Computed values

Task: estimate the one-shot HSE06 on r²SCAN+rVV10 orbitals and geometries result for a freestanding rutile-type TiO₂ (P42/mnm) nanosheet with (110) faces and a thickness of 6 cation layers (dopants in the second cation layer: 1 Zn for Ti and 1 O vacancy in a bare 2×1 cell of 38 Å²) (remark: not checked against measurements).
Answer: solution energy (taking up wurtzite ZnO and giving off rutile TiO2) 1.852 eV per Zn